CuGa2Mg5 (space group #194) / DFT-r2SCAN (remark: metallic, and in good metals electrons carry most of the heat) / B/G 1.67 / longitudinal wave speed c_L 5.38 km/s / shear-wave speed c_s 3.11 km/s / Debye velocity 3.45 km/s / θ_D 382 K / minimum lattice contribution to the thermal conductivity 0.89 W m⁻¹ K⁻¹
Fe13Ir3 (space group #38) / r²SCAN+SOC / magnetocrystalline anisotropy constant 2.96 MJ/m³ / magneto-crystalline anisotropy energy E_MCA 0.28 meV per magnetic atom / magnetocrystalline anisotropy field μ₀H_A 3.3 T / magnetic hardness parameter 0.86 / upper limit of the energy product 1006 kJ/m³ / spin-only saturation magnetization μ₀M_s 2.25 T
Ta2NiPd6 (space group Fmmm) / DFT-r2SCAN / V/N 15.1 Å^3/atom
La2MgPd5 (space group #107) / DFT-r2SCAN / Drude plasma energy ħΩ_p 3.05 eV / root-mean-square Fermi velocity 4.10 ×10⁵ m/s / ρ·λ 25.2 ×10⁻¹⁶ Ω m² / ħω_p,min 2.84 eV / maximum plasma energy ħω_p 3.15 eV / ρ_0λ along the best axis 23.3 ×10⁻¹⁶ Ω m²
CaZr2Zn6 (space group P6/mmm) / DFT-r2SCAN / elastic constant C11 189 GPa / elastic constant C12 42.9 GPa / elastic constant C13 55.8 GPa / elastic constant C33 122 GPa / elastic constant C44 53.6 GPa
Cs3F9RbZn2 (space group #164) / DFT-r2SCAN / maximum ρλ over the transport axes 139 ×10⁻¹⁶ Ω m² / current spin polarisation P -100 %
Ba2Ag5Zn3 (space group P-4m2) / DFT-r2SCAN / imaginary part of the dielectric constant due to interband transitions at 0.5 eV 84 / imaginary part of the dielectric constant due to interband transitions at 0.75 eV 47 / imaginary part of the dielectric constant due to interband transitions at 1 eV 37 / imaginary part of the dielectric constant due to interband transitions at 1.25 eV 33 / imaginary part of the dielectric constant due to interband transitions at 1.5 eV 26 / imaginary part of the dielectric constant due to interband transitions at 2 eV 16
YSc4As5 (space group Immm) / DFT-r2SCAN / Y 4d PDOS per atom integrated over occupied states 2.1 / Sc 3d PDOS per atom integrated over occupied states 1.7 / As 4s PDOS per atom integrated over occupied states 1.6 / centre of gravity of the occupied As 4s states with respect to the Fermi energy -10.61 eV / As 4p PDOS per atom integrated over occupied states 4.1 / centre of gravity of the occupied As 4p states with respect to the Fermi energy -2.54 eV
AuO4Te (space group #12) / DFT-r2SCAN / elastic constant C11 269 GPa / elastic constant C12 -18.6 GPa / elastic constant C13 8.5 GPa / elastic constant C22 316 GPa / elastic constant C23 111 GPa / elastic constant C33 248 GPa
Br6PaRbTl (space group #163) / r²SCAN+rVV10 shifted to the HSE06 gap / long-wavelength refractive index 1.75 / high-frequency dielectric constant ε_∞ 3.07 / index of refraction n for 589 nm light 1.78 / long-wavelength Δn 0.033 / birefringence at 589 nm 0.035 / constringence 34
AgCN6O2 (space group #13) / DFT-r2SCAN / mean Bader basin volume V_Bader of Ag 19.8 Å3 / mean Bader basin volume V_Bader of C 6.2 Å3 / mean Bader basin volume V_Bader of O 15.2 Å3 / mean Bader basin volume V_Bader of N 10.4 Å3
LaFe6Al6 (space group Immm) / DFT-r2SCAN / shortest Fe–Fe distance 2.49 Å / closest Fe–Al contact distance 2.55 Å / shortest Al–Al distance 2.62 Å / closest La–Al contact distance 3.00 Å